1. wurtzite AlN (P63mc), Pd on Al's site, charge -3: r2SCAN Bader charge of N (mean over 2 atoms 2.2 Å from the defect's centre) -2.25 e, Bader charge of N (mean over 2 atoms 2.4 Å from the defect's centre) -2.28 e, Bader charge of Al (one atom 2.6 Å from the defect's centre) 2.39 e, Bader charge of Al (mean over 4 atoms 2.9 Å from the defect's centre) 2.39 e, Bader charge of Al (mean over 2 atoms 3.1 Å from the defect's centre) 2.40 e, Bader charge of Al (mean over 3 atoms 3.3 Å from the defect's centre) 2.40 e
2. hexagonal boron nitride, defect pair of a C atom occupying a B lattice site and a missing B atom, at the experimental lattice parameters, charge state -2: r2SCAN Bader charge of N (one atom 3.5 Å from the defect's centre) -2.22 e, Bader charge of N (one atom 3.6 Å from the defect's centre) -2.20 e, Bader charge of N (one atom 3.8 Å from the defect's centre, the lower in value of 2 sorts there) -2.20 e, Bader charge of N (one atom 3.8 Å from the defect's centre, the higher in value of 2 sorts there) -1.87 e, Bader charge of B (one atom 4.2 Å from the defect's centre) 2.21 e
3. clean β-Si₃N₄(10-10) surface, surface N atom (bonded to H and 2 Si; 0.1 Å below the adsorbate-free surface's top heavy atom) beside reacted HBr (split into Br (on Si) and H (on N)), adsorption density 0.76 nm⁻²: r2SCAN on r2SCAN+rVV10 geometries (remark: other products may be lower) Bader charge of N (ground state) -1.98 e, Bader charge of N (with the core hole, counting its charge) -1.57 e